Simulation summary

transition-state theory on optB88-vdW//r2SCAN+rVV10 (no better than guessing on published processes) run on clean (110) surface of tungsten in comparison with amorphous HfO2 bearing 6.7 OH per square nanometer, initial uptake of tetrakis(tert-butoxo)hafnium after the inhibitor butanal (100 Pa; a layer with a one-molecule gap in each cell wherever it stays), under 10 Pa of precursor (remark: r2SCAN+rVV10 missed its lab check on sticking probabilities; first steps on ideal surfaces, not a film's selectivity; one patch of a glass that a learned potential made; this approach missed its lab check on selectivity; uptake on HfO2 is rough; uptake on W(110) may be too high) finished: log10 of the uptake rate ratio of W(110) to HfO2 at 150 °C = -5.3, log10 of the uptake rate ratio of W(110) to HfO2 at 250 °C = -6.5, log10 of the uptake rate ratio of W(110) to HfO2 at 350 °C = -7.2